When scheelite-type CaMoO4 (space group I41/a) (at 8 GPa) is calculated with HSE, the change in volume is -8.048 %.

We ran r²SCAN on A-type Y2O3 (space group P-3m1, No. 164) (uniaxially strained by -3.6% along [1-100], zero transverse strain) and found that its hole mass (harmonic mean over directions) is 0.920 m_e, its energy relative to the unstrained cell is 15.84 meV/atom and its uniaxial stress, positive in tension is -10.30 GPa.

When MgCdZn4Se6 (space group P3m1, No. 156) is calculated with PBEsol+SOC, the calculated smallest direct gap is 0.784 eV.

We ran HSE on YRu3AlSn (space group P6/mmm, No. 191) (remark: doubtful: it includes the strain energy of another functional's geometry) and found that its formation energy is -0.34 eV/atom.